First-principles data

r2SCAN meta-GGA run on Ta2Ir2Au [P4/mbm] finished: density of states within about 0.4 eV of the Fermi level = 0.557 states/eV per atom
DFT (PBEsol) run on SnSi3CGe3 [Pmm2], B substituting for C, 1 in 4 finished: density of states within about 0.4 eV of the Fermi level = 0.155 states/eV per atom
HISS run on molybdenum mononitride (MoN) [P3m1], substitutional Ge on the Mo site (Ge_Mo), 1 out of 18 finished: density of states within about 0.4 eV of the Fermi level = 0.387 states/eV per atom
r2SCAN meta-GGA run on Mg2AuZn3 [R-3m], Cu substituting for Mg, 1 in 8 (remark: doubtful) finished: density of states within about 0.4 eV of the Fermi level = 0.213 states/eV per atom
optPBE-vdW run on TaRuSi [P21/m], neutral Ta-site vacancy (V_Ta) (next to 7 Ru and 5 Si), 36-atom supercell finished: density of states within about 0.4 eV of the Fermi level = 0.651 states/eV per atom
DFT (PBEsol) run on Fe2Pt3Ni3 [I4122], neutral Ni-site vacancy (V_Ni) (next to 4 Fe, 4 Ni and 4 Pt), 32-atom supercell finished: density of states within about 0.4 eV of the Fermi level = 0.932 states/eV per atom, spin polarisation near the Fermi level = -49.67 %, net spin moment of the cell = 36.85 μB, largest spin moment on one atom = 3.123 μB
r2SCAN meta-GGA run on V4CrMn [P4/mmm], neutral V vacancy (next to 1 Cr, 4 Mn and 9 V), 24-atom cell finished: density of states within about 0.4 eV of the Fermi level = 1.048 states/eV per atom
r2SCAN+D3(BJ) run on BiIn2Sb3Te9 [P1], neutral Sb on the In site (Sb_In) (site 1 of 2), 30-atom supercell finished: density of states within about 0.4 eV of the Fermi level = 0.149 states/eV per atom
r2SCAN meta-GGA run on kotulskite (PdTe) [P63/mmc], Ru substituting for Pd, 1 in 16 finished: density of states within about 0.4 eV of the Fermi level = 0.543 states/eV per atom
HSE06 hybrid DFT run on Nb5Pd2 [I4/mmm] finished: density of states within about 0.4 eV of the Fermi level = 0.705 states/eV per atom
HSE06 hybrid DFT run on AgCuAl4 [P3m1] finished: density of states within about 0.4 eV of the Fermi level = 0.268 states/eV per atom
HISS run on Hf2CoNiSi2 [R3m], neutral Ni on the Si site (Ni_Si) (next to 3 Co and 1 Ni), 24-atom supercell finished: density of states within about 0.4 eV of the Fermi level = 0.129 states/eV per atom, spin polarisation near the Fermi level = 56.89 %, net spin moment of the cell = 4 μB, largest spin moment on one atom = 1.695 μB
r2SCAN meta-GGA run on niobium monosulfide (NbS) [P-6m2], substitutional Se on the S site (Se_S), dopant: Se, 5.56% finished: density of states within about 0.4 eV of the Fermi level = 0.581 states/eV per atom
HSE06 hybrid DFT run on Hf8C5N3 [R-3m], neutral Hf-site vacancy (V_Hf) (next to 3 C and 3 N), 32-atom supercell finished: density of states within about 0.4 eV of the Fermi level = 0.089 states/eV per atom
HSE06 hybrid DFT run on Ca2Pt4Zn3Sn [P-4m2] finished: density of states within about 0.4 eV of the Fermi level = 0.287 states/eV per atom
DFT (PBEsol) run on Y4RuCu2Zn [R-3m] finished: density of states within about 0.4 eV of the Fermi level = 0.679 states/eV per atom